Simulation summary

At the DFT-r2SCAN level, cubic Co20V3B6 [#225] shows a density of 8.30 g/cm³, an E_hull (compound itself excluded from the hull) of 66 meV/atom, an E_coh of 5.21 eV atom⁻¹ and a total density of states (TDOS) at E_F of 0.79 per eV per atom. According to r2SCAN+rVV10, the (10-17) surface of Sn5SbTe4 [R-3m] has a surface formation energy of 0.42 J m⁻². At the DFT-r2SCAN level, the (102) surface of TiRhSi [Pnma] shows a surface formation energy of 2.42 J m⁻². According to DFT-HSE06, Li4Sn3O8 [R-3m] has a total magnetic moment per atom of 0.00 μ_B/atom. According to r2SCAN+U, perovskite scandium chromite has an incompressibility of 217 GPa. At the an optimally tuned hybrid (PBE-based) level, tetragonal Mg4Te3Se [#115] shows a tuned short-range exact-exchange admixture of 44.4 % and a quadratic spread of the Wannier function used to tune the functional of 2.80 Å². At the r2SCAN+U level, orthorhombic nickel germanate [#62] shows a shear modulus μ of 72 GPa and a tensile modulus of 186 GPa. At the r2SCAN+U level, CaCoGeO4 [Pnma] shows a r2SCAN+U BTE phonon MFP at 50% thermal conductivity accumulation at room temperature of 43.1 nm and a four-phonon contribution to the total scattering rate of heat-carrying phonons at room temperature (BTE, r2SCAN+U) of 4.4 %. At the DFT-r2SCAN level, cubic VCa6O8 [#225] (remark: the magnetic order is undecided) shows a total magnetic moment per atom of 0.00 μ_B/atom. At the r2SCAN0 level, monoclinic PrCsP4O12 [#14] shows a high-frequency dielectric constant of 2.49. At the r2SCAN+rVV10 level, rhombohedral Sn3Te4 [#166] shows a shear modulus μ of 9 GPa and a tensile modulus of 24 GPa. At the r2SCAN with the gap of G0W0@r2SCAN, with independent particles level, tetragonal lithium indium oxide [#141] (gap: G0W0, wavelength: 193, period: 100, width: 30, height: 150) shows a refractive index n of the film at 193 nm of 2.17 and a film extinction coefficient at 193 nm of 0.40. According to DFT-r2SCAN, rhombohedral TbRbSe2 [#166] has an incompressibility of 40 GPa. At the DFT-r2SCAN level, InSiO3 [P-31m] shows a density of 4.69 g/cm³, an E_hull (compound itself excluded from the hull) of 303 meV/atom and an E_coh of 5.26 eV atom⁻¹. At the perturbation theory (r2SCAN) level, tetragonal HgCu2SiS4 [#121] (temperature: 600, bands: hse06, carriers: holes, doping: 19) shows an AMSET input high-frequency relative permittivity of 8.3. At the r2SCAN+rVV10 level, rhombohedral InGeSe3 [#148] shows an atomic volume of 25.5 A^3/atom.